Computed values

rhombohedral Co2Ni4Al9 (R3) by TPSS (remark: doubtful: it includes the strain energy of another functional's geometry) → enthalpy of mixing ΔH_mix from the P-3m1 end members Co2Al3 and Ni2Al3 -6.233 meV per atom